Y₅AsSe₅ (space group C2/m); r2SCAN+rVV10; reflectance at 450 nm: 20 %; reflectance at 550 nm: 15 %; reflectance at 633 nm: 8 %; reflectance at 650 nm: 7 %
AgSeO4 (space group P-1); r2SCAN meta-GGA; atomic volume: 15.3 Å3/atom
Cu₂SiS₃ (space group Cmc2₁); r2SCAN with spin–orbit coupling; r2SCAN band gap with spin-orbit coupling: 1.52 eV; vs expt.: Cu2SiS3 (phase not stated): band gap = 2.56 eV
MnRh₃Al₂ (space group P4/mmm); r2SCAN meta-GGA; formation energy: -0.96 eV atom⁻¹
MgTi₂FeIr₂Ga₂ (space group P-4m2); r2SCAN meta-GGA; Bader volume averaged over Mg sites: 5.2 Å³; Bader volume averaged over Ti sites: 9.9 Å³; Bader volume averaged over Fe sites: 12.6 Å³; Bader volume averaged over Ir sites: 24.6 Å³; Bader volume averaged over Ga sites: 14.2 Å³
ZnMnCrS₄ (space group Imma); r2SCAN meta-GGA; magnitude of C_Q(Mn): 4.27 MHz; highest nuclear quadrupole resonance frequency of manganese: 1.22 MHz; V_zz at the Cr nucleus: -0.61 ×10²¹ V/m²; EFG asymmetry (Cr): 0.38; magnitude of C_Q(Cr): 2.23 MHz; highest nuclear quadrupole resonance frequency of chromium: 1.14 MHz
VNiPt (space group Imm2); r2SCAN meta-GGA; imaginary part of the interband dielectric function at 3 eV: 24; imaginary part of the interband dielectric function at 5 eV: 7.4
Ba₆SbP₂I₃ (space group C2/m); r2SCAN+rVV10; per-atom electron population of the occupied Ba(5p) states: 6.0; occupied Ba 5p band centre relative to the VBM: -12.95 eV; per-atom electron population of the occupied Sb(5s) states: 1.8; occupied Sb 5s band centre relative to the VBM: -7.08 eV; per-atom electron population of the occupied Sb(5p) states: 5.0; occupied Sb 5p band centre relative to the VBM: -0.23 eV